Calculated properties

Task: estimate the PBEsol result for V5InC2 (Immm).
Answer: mean atomic volume 11.8 Å3/atom

Task: estimate the PBEsol result for Fe3Hf4Rh (Pmmm, no. 47).
Answer: mean atomic volume 15.3 Å3/atom